DFT results

CHC-covered Co(0001), 0.85 nm² cell | RPBE//rev-vdW-DF2 (remark: not checked against measurements) | mean energy of formation per adsorbate from CH₄(g) and H₂(g) at 8.2 per nm²: 3.93 eV
adlayer of SiF on the Si termination of C54-structured TiSi₂(111), 1.36 nm² cell | rev-vdW-DF2 (remark: not checked against measurements; lies above a mixture of thinner and denser layers in rev-vdW-DF2) | average formation energy ΔE_form per adsorbed species at 7.3 adsorbates/nm², with gaseous HF, SiH₄ and H₂ as references: -1.48 eV